Calculated properties

We ran r²SCAN+rVV10 on the (211) surface of K3BiS3 (P213) and found that its specific surface energy is 0.5 J m⁻².

When SrLaAlGeO6 (F-43m) is calculated with HSE06, the cell volume per atom is 11 A^3/atom.

We ran r2SCAN on Ca6Cu22Cd (Fm-3m) and found that its density is 6.35 g/cm3, its energy relative to competing phases is 39 meV atom⁻¹, its cohesive energy of the solid is 3.52 eV/atom and its total density of states (TDOS) at E_F is 0.34 per eV per atom.

We ran r2SCAN on Ca3AlGe2 (Pnma) and found that its density is 3.12 g/cm3, its energy relative to competing phases is 40 meV atom⁻¹, its cohesive energy of the solid is 3.55 eV/atom and its total density of states (TDOS) at E_F is 0.29 per eV per atom.

When HgSn9Se18 (R3m) is calculated with r²SCAN+rVV10, the cell volume per atom is 27 A^3/atom.

We ran r2SCAN on Cs11Sb3O13 (P1) and found that its cell volume per atom is 28 A^3/atom.

When Yb4SiTe2 (I-42d) is calculated with r2SCAN, the cell volume per atom is 27 A^3/atom.

When a (10-11) slab of Mg3BeGa5 (P321) is calculated with r2SCAN, the specific surface energy is 0.9 J m⁻².

When MnGe2O6 (Pbcn) is calculated with HSE06, the calculated bandgap is 3.3 eV.

When a (01-13) slab of MgRuS2 (P-3m1) is calculated with r2SCAN, the specific surface energy is 1.1 J m⁻².

We ran r²SCAN+rVV10 on BaGa4Se7 (BGSe) (Pc) and found that its minimum eigenvalue of the hole effective-mass tensor is 0.41 m0, its largest principal effective mass of holes is 3.48 m0, its depth of the highest opposite-spin valence state below the valence band maximum is 0.00 eV and its energy separation to the next band at the valence band maximum is 0.15 eV.

When SiOS3 (P3_1) is calculated with r2SCAN, the density is 1.80 g/cm3, the energy relative to competing phases is 104 meV atom⁻¹ and the cohesive energy of the solid is 4.30 eV/atom.